DFT results

HISS run on indium gallium zinc oxide [P2/m], fluorine–silicon defect pair (Fᵢ–Si_Ga), ordered-cation model, N↑ − N↓ equivalent to 2 μB at q = +2 and 1 μB at q = +1 (remark: the same atoms are lower as another defect; the pair isn't bound at some charges; from an extrapolated curve; such barriers missed their lab check, and real ones can be far lower) finished: classical electron capture barrier at charge +2 from the configuration coordinate diagram = 0.62 eV
r2SCAN+rVV10 run on amorphous Al₂O₃ surface with OH at an areal density of 7.2 nm⁻², W atom (in F5W; bonded to 5 F, and to O of the surface) of the adsorbed product of the step O-H* + WF6 → O-WF5* + HF, at a coverage of 0.90/nm² (remark: one small patch, and a learned potential made the glass; the surface is metastable, as it has a lower form; the product may have lower forms) finished: shortest W–F bond length = 1.84 Å, longest W-F bond distance = 1.91 Å, W(adsorbate)-O(surface) bond distance = 1.77 Å, z − z(top heavy atom of the adsorbate-free surface) = 1.0 Å